First-principles data

| crystal | case | method | lattice constant a [Å] | lattice constant b [Å] | height between the outermost atoms [Å] | mean distance from the doped site to its 6 nearest neighbours [Å] | change in area per atom [%] |
|---|---|---|---|---|---|---|---|
| BiSbSeTe2 | P substituting for Te (site 2 of 4) in a sheet, 1 in 8 | PBE | 4.224 | 7.404 | 7.434 | 3.016 | -1.334 |